Calculated properties

Task: estimate the RPBE on rescaled r²SCAN geometries result for bromine diffusing interstitially in RuSi (Pm-3m) (pathway passes through substitutional Br on the Si site, with the Si atom kicked out) (remark: not checked against measurements; the small cell strains the interstitial, raising its energy; the small cell strains the saddle, raising its energy; the barrier differs much at the rougher settings that chose the path).
Answer: migration barrier for 3D diffusion without ZPE correction 0.98 eV and activation energy for three-dimensional migration including r2SCAN zero-point energy 0.97 eV

Q: What does r²SCAN+rVV10 on rescaled r²SCAN geometries give for bromine diffusing interstitially in Mo$_3$Si (Pm-3n) (remark: not checked against measurements; the small cell strains the interstitial, raising its energy; the small cell strains the saddle, raising its energy)?
A: The migration barrier for 3D diffusion without ZPE correction is 0.13 eV and the activation energy for three-dimensional migration including r2SCAN zero-point energy is 0.12 eV.